Within BEEF-vdW, Ag2In4Ni2Bi3Sb (space group C2, No. 5) (remark: doubtful: the cell and its end members may not have kept one structure) is found to have an energy of mixing from AgIn2NiBi2 and AgIn2NiSb2 in the F222 structure of -2.998 meV/atom. KCsLiVTe4 (space group I-4, No. 82) was studied in DFT (r2SCAN), where its density equals 3.894 g/cm³, its mean distance to the nearest neighbour equals 2.842 Å, its lattice constant a equals 8.553 Å, its lattice constant c equals 8.631 Å and its mean distance from the Cs site to its 4 nearest neighbours equals 3.779 Å. Ag2CaPbBr6 (space group R3) was studied in PET-OMAD-S (machine-learned potential), where its volume equals 29.6 Å³/atom. P2S3 (space group Pnma, No. 62) was studied in HSE06+D3(BJ), where its calculated smallest direct gap equals 1.585 eV.